With RPBE on r2SCAN geometries, we obtain for Sn on V's site in VN (P-6m2) (remark: not checked against measurements) a solution energy of Sn relative to bulk Sn and bulk V of 6.50 eV.
Calculations on the splitting of surface-bound SiI3OCH3 into adsorbed SiI2OCH3 and one iodine adatom on the silicon-terminated (10-12) face of NbSi2 precovered with 11.7 oxygen atoms per square nanometer (in-plane cell area 1.53 nm²) with optB88-vdW//rev-vdW-DF2 (remark: not checked against measurements; the surface itself rearranges; the layer rearranges into a lower form than its reference; the layer rearranges into a higher form than its reference, and a lower one may exist; the layer has a lower arrangement that the search missed; may include a further rebuilding of the surface) yield a reaction energy with each species adsorbed separately of -1.21 eV.
With GGA-PBEsol, we obtain for the band of the skeletal bend at C bonded to O and Ru (mixed with the symmetric Ru-C stretch of C bonded to O and Ru; skeletal bend at Ru bonded to six C and O; the 2nd highest in wavenumber of 3 such; one mode per cell) at the reacting site after the step Ru(chd)(CO)3 → Ru(chd)(CO)2* + CO (chd = 1,3-cyclohexadiene) on α-cristobalite SiO2(101) with 4.9 single silanols per nm² (1.6 nm² cell) (remark: such values missed their lab check in r2SCAN+rVV10; the product may have lower forms) a harmonic vibrational frequency of 485 cm⁻¹.
With r2SCAN+rVV10, we obtain for a Hf dopant on a Mg site (HfMg) in cubic ordered Mg0.75Cd0.25Te (P-43m) (ordered alloy) (remark: this charge state isn't settled) a QTAIM charge of the Hf atom with the defect in the 0 charge state of 1.74 e.
With HSE, we obtain for a Ti–Y defect pair (TiHf–YHf) in m-hafnium oxide (charge 0, spin 1/2, about C1 symmetry, nucleus: Ti with 6 O at 1.84 to 2.15 Å, part of the defect, 2.79 Å from the atom with the most spin) (remark: not checked against measurements; a lower, rearranged state exists) a nuclear quadrupole coupling constant C_Q of ⁴⁷Ti of -16.1 MHz and an asymmetry of the EFG tensor of 0.77.
Calculations on an O atom (bonded to 2 Ga at 1.77 to 1.78 Å) in amorphous indium gallium oxide with an atomic In:Ga ratio of 1:2 (pristine, quenched model 8) with r²SCAN (remark: such values missed their lab check; a learned potential made the glass; the sign means little, as η is near 1) yield a ¹⁷O quadrupolar coupling constant C_Q of -5.05 MHz and an asymmetry η_Q of the quadrupole coupling tensor of 0.94.
With rev-vdW-DF2, we obtain for an ordered monolayer of the thiol C8H18S (R-SH → RS* + ½ H2, R = octyl) on unmodified rhenium (0001) (5.08 molecules/nm², 1 per cell) (remark: this kind of calculation missed its lab check; such tilts were far too large) a polar angle of the tail axis measured from the substrate normal of 22 degrees.
Calculations on the gas-phase conversion of SnH3Cl to SnH4 via protonolysis by H2 with release of HCl with ωB97X-D3(BJ) yield a length of the newly formed H–Cl bond in the second product of 1.28 Å and a MBO of the newly formed H–Cl bond in product 2 of 0.99.
Calculations on a Si–C defect pair (Si_C–C_i) in cubic diamond (carbon) (charge +1, spin 1/2, about Cs symmetry, nucleus: C with 4 C at 1.36 to 1.54 Å, 2.31 Å from the atom with the most spin) with r2SCAN on HSE06 geometries yield a site spin magnetisation (Voronoi-cell integration) of 0.022 electrons.
Calculations on a C atom (bonded to 3 H and Al; one of 2 alike) of intact adsorbed AlMe2(OiPr) on bare monoclinic ZrO2(-111) (coverage 0.75 per nm²) with r2SCAN+rVV10 yield a distance from C to its nearest bonded H neighbour of 1.09 Å, a length of the longest carbon–hydrogen bond of 1.10 Å, an interatomic distance between bonded C and Al atoms of 1.98 Å and a height along the surface normal, measured from the adsorbate-free slab's topmost heavy atom of 2.1 Å.
With r2SCAN on HSE06 geometries, we obtain for Pt on Ga's site in zinc-blende GaAs (F-43m) (charge -2, spin 1/2, about Cs symmetry, nucleus: As with 4 Ga at 2.45 to 2.47 Å, 6.1 Å from the atom with the most spin, mean of 2 alike) (remark: the isotropic part lacks core polarization; in a test radical the isotropic part was over 25% off the all-electron value) an isotropic hyperfine coupling to arsenic-75 of 50.9 MHz and a ⁷⁵As anisotropic hyperfine constant b (A∥ = a + 2b) of 8.54 MHz.
With rev-vdW-DF2, we obtain for the band of the Ge-H stretch of GeH bonded to three Ge (one mode per cell) at the reacting site after the step SiH3CH3(g) → SiH2CH3* + H* (at the two atoms of one dimer (bare Ge and bare Ge)) on Ge(001)-2×1 surface without adsorbates (in-plane cell area of 2.6 nm²) (remark: not checked against measurements; the product may have lower forms) an infrared intensity per cell for polarization perpendicular to the surface of 22 km/mol.
Calculations on a Ga atom (bonded to 4 O; 4.00 Å from the defect) at interstitial H (charge -1; as a hydroxyl; nearest metals Ga at 2.4 Å, Zn at 2.5 Å, Zn at 2.5 Å, Zn at 2.7 Å and Zn at 2.7 Å) in amorphous gallium zinc oxide with an atomic Ga:Zn ratio of 1:2 with r²SCAN (remark: such values missed their lab check; a learned potential made the glass; metals trap two of the electrons, and in HSE06 such forms are almost never as stable as charge +1; includes a lasting rearrangement of the glass) yield a ⁷¹Ga quadrupolar coupling constant C_Q of -20.7 MHz and an asymmetry η_Q of the quadrupole coupling tensor of 0.55.
With HSE06 ΔSCF on r2SCAN+rVV10 geometries, we obtain for a surface O atom (bonded to H and Zn, and to Ga of the adsorbate; donating an H bond to O; 0.6 Å above the adsorbate-free surface's top heavy atom; one of 2 alike) beside reacted GaEt3 (split into C4H10Ga (on O) and C2H5 (on Zn)) on hydroxyl-terminated wurtzite ZnO(0001) with bridging OH at a surface density of 5.6 nm⁻² (coverage = 0.92/nm2) (remark: its lab check passed, but had no case like this; the slab has an unscreened polarization field; the slab's own field lowers the top's lines by roughly 0.2 eV against the substrate's; other products may be lower) a BE(O 1s) relative to E_vac of the surface prior to adsorption (single-line experimental calibration) of 534.41 eV and a binding energy offset of the oxygen 1s photoemission peak from the substrate's own peak of 1.30 eV.
Calculations on an antiparallel bilayer of H-WTe2 on PtS2 in AbC CbC stacking (sites labeled bottom to top, uppercase for anions and lowercase for cations, strained to the same lattice parameter) with LDA (remark: not checked against measurements) yield an energy relative to AbC AcA stacking of 122.56 meV per unit cell, an interlayer gap Δz between the interfacial atomic planes of 3.879 Å and an electrostatic potential jump from the vacuum below to the vacuum above of 164.4 mV.
Calculations on F on O's site next to N on O's site in cubic Sc2O3 (Ia-3) (charge -1, C1 symmetry) with PBEsol at r2SCAN's lattice yield an average distance between the defect N atom and 3 neighboring Sc atoms of 2.064 Å and an average distance between the defect F atom and 2 neighboring Sc atoms of 2.149 Å.
Calculations on interstitial Ru in orthorhombic Sb2Se3 (Pnma) with HSE (remark: a lower state may be missing; a further charge may be stable; this method missed its lab check) yield a highest stable charge q of 3 e and a lowest thermodynamically stable charge state of -2 e.
Calculations on the gas-phase dissociative ionization e⁻ + MnCp(CO)(OH2) → MnCp(OH2) + CO⁺ + 2 e⁻ with ωB97M-V//ωB97X-D3(BJ) (remark: not checked against measurements; a ground state's spin is unsure) yield a thermodynamic energy threshold E_thr at 0 K of 14.96 eV.
Calculations on a shorted metal-ferroelectric-metal structure of Pca2_1 Hf0.5Zr0.5O2(001) with W(110) as top and bottom electrodes (8 cation planes thick, ordered alloy, bcc W strained to fit the film, abrupt single-domain model, polarization counted from cubic fluorite, with Mg in place of all the outermost cations and 1 O removed for each outermost cation at its top interface, polarized away from the top interface) with r2SCAN+rVV10 (remark: the same calculation in HSE06 missed its lab check; the film became distorted at an interface) yield an electron barrier height for polarization directed away from the interface of 2.69 eV, an electron barrier height for polarization directed toward the interface of 1.95 eV, a hole Schottky barrier height with polarization pointing away from the interface of 1.94 eV and a p-type SBH (polarization into the interface) of 2.69 eV.
With RPBE//rev-vdW-DF2, we obtain for HCOOH(ads) → HCOO(ads) + H(ads) on MeCp-covered Ir(111) (1.9 MeCp/nm²) (in-plane cell area 1.61 nm²) (remark: any barrier to entering the layer is left out) a saddle-point energy with respect to the gaseous reactant of 0.41 eV.
Calculations on the reaction NiCp(NO)* + H* → Ni(NO)* + CpH* on Al-terminated Ni2Al3(10-11) with optB88-vdW//rev-vdW-DF2 (remark: this method puts whole depositions too far uphill; a ligand is bound by another atom than usual) yield a reaction energy with each species adsorbed separately of -0.45 eV.
With r2SCAN+rVV10, we obtain for the band of the O-H stretch of hydrogen-bonded OH bonded to Hf and Si (the lower in wavenumber of 2 such; one mode per cell) at the reacting site after the step O-H* + Hf(NMe2)4 → O-Hf(NMe2)3* + HNMe2 on OH-terminated 4H-SiC(0001) (one OH per surface Si atom) (in-plane cell area of 1.0 nm²) (remark: an idealized termination; the product may have lower forms) a harmonic vibrational frequency of 3435 cm⁻¹ and a harmonic wavenumber after deuteration (H → D) of 2500 cm⁻¹.
With harmonic transition-state theory on optB88-vdW//rev-vdW-DF2, we obtain for the dissociation of adsorbed N2H4 into adsorbed NH2NH and H on (CH3)3CN-precovered Mo(110) (2.9 (CH3)3CN per nm²) (in-plane cell area 1.75 nm²) (remark: the same calculation in rev-vdW-DF2 missed its lab check on clean surfaces' barriers) a decadic logarithm of the forward rate coefficient in s⁻¹ at 200 °C of 9.3, a decadic logarithm of the forward rate coefficient in s⁻¹ at 300 °C of 10.0, a decadic logarithm of the forward rate coefficient in s⁻¹ at 400 °C of 10.5 and a log10 of the site-normalized backward rate constant in s⁻¹ at unit coverages, 300 °C of -3.7.
With HSE06 on r2SCAN geometries, we obtain for a Zn atom (bonded to 4 O; to 5 O without the defect; 3.74 Å from the defect) at interstitial H (charge -1; as H on metal; nearest metals Zn at 1.6 Å, Zn at 1.7 Å, Ga at 2.5 Å, Zn at 2.5 Å and Ga at 3.0 Å) in amorphous InGaZnO_x (In/Ga/Zn molar ratio 2/1/3) (remark: such values missed their lab check; a learned potential made the glass; usually not the lowest form at this charge) a zinc-67 quadrupolar coupling C_Q of 18.4 MHz.
Calculations on a V_O+NH defect near the interface of a GeO2 layer on Ge(001) (0.4 Å deep in a-GeO2, measured from interface 1) with r²SCAN (remark: one site in one model; shallow levels aren't counted) yield a charge state stable for all Fermi levels in the Ge band gap of 0.00 e.
Calculations on the gas-phase conversion of GeCl3OH to GeCl2(OH)2 via protonolysis by H2O with release of HCl with transition-state theory with Eckart tunneling on CCSD(T)//ωB97X-D3(BJ) (remark: the same calculation in ωB97M-V missed its lab check on rates; its basis overbinds saddles with such heavy atoms, so the barrier is probably too low) yield a log10 of the high-pressure-limit rate constant (cm³ molecule⁻¹ s⁻¹) at 100 °C of -25.2, a log10 of the high-pressure-limit rate constant (cm³ molecule⁻¹ s⁻¹) at 200 °C of -22.9, a log10 of the high-pressure-limit rate constant (cm³ molecule⁻¹ s⁻¹) at 300 °C of -21.4 and a log10 of the high-pressure-limit rate constant (cm³ molecule⁻¹ s⁻¹) at 400 °C of -20.3.
With PBEsol on HSE06 geometries, we obtain for a Li–Ti defect pair (LiAl–TiAl) in wurtzite aluminum nitride (P63mc) (charge -2, spin 1/2, about Cs symmetry, nucleus: Al with 4 N at 1.85 to 1.90 Å, 3.21 Å from the atom with the most spin, mean of 2 alike) (remark: the isotropic part lacks core polarization) an a_iso(²⁷Al) of 11.1 MHz and a ²⁷Al anisotropic hyperfine constant b (A∥ = a + 2b) of 0.93 MHz.
Calculations on a neutral As atom on P's site in clean (110) surface of GaP (A = 1.25 nm² per surface cell) with rev-vdW-DF2//r2SCAN+rVV10 (remark: r2SCAN+rVV10 missed its lab check) yield an E_seg (layer 6 → top layer), negative if favorable of -0.31 eV, an E(layer 2) − E(layer 6) of -0.03 eV, an E(layer 3) − E(layer 6) of -0.04 eV and a ΔE(6→4), negative when favorable of 0.00 eV.
With r2SCAN molecular dynamics, we obtain for one impact of a neutral 25 eV Ar atom on bare TiN(100) (incident along the normal, on a line that passes 1.08 Å from N at the top and 1.12 Å from Ti 0.2 Å below the top, slab at 0 K, depths below the host's highest atom, negative above it) (remark: one trajectory, not a mean) a projectile nearest-neighbour distance after 1.2 fs of 4.07 Å, a projectile nearest-neighbour distance after 7.1 fs of 3.44 Å, a projectile nearest-neighbour distance after 13 fs of 2.84 Å, a projectile nearest-neighbour distance after 19 fs of 2.27 Å, a projectile nearest-neighbour distance after 25.5 fs of 1.87 Å and a projectile nearest-neighbour distance after 30.4 fs of 1.68 Å.
Calculations on P on O's site in HfZrO4 (Cmmm) (on the 4g site with 1 Hf + 2 Zr neighbours at a mean 2.10 Å, with the pure elements as reservoirs) with rev-vdW-DF2 with HSE06 band edges (remark: an unsure finite-size correction; not checked against measurements) yield a defect formation energy with E_F halfway between the VBM and CBM of 5.97 eV and a thermodynamically stable charge state at E_F = E_VBM + E_g/2 of 5 e.
With RPBE//r2SCAN+rVV10, we obtain for the removal of one surface atom as Si(g) on Si(100)-p(2×2) + 10.2 N/nm², adsorbed on the bare buckled-dimer surface (surface area of 1.18 nm² per cell) (remark: not checked against measurements; a rebuilt layer, which a real surface needn't reach; an upper bound) an E_removal (easiest site found, any ligands from the surface) of 3.42 eV.
With RPBE+D4, we obtain for C diffusion along the coherent interface of Cu(111) with two sheets of h-BN (1:1 heterointerface supercell, azimuthal angle 0°, misfit strain of 0.7% and 0.7% accommodated in BN) (remark: the same calculation in r2SCAN missed its lab check; an idealized interface) a relative energy of substitutional C, referenced to the most stable C state there of 0.65 eV and an energy penalty for interstitial occupancy by C relative to its most stable state there of 0.00 eV.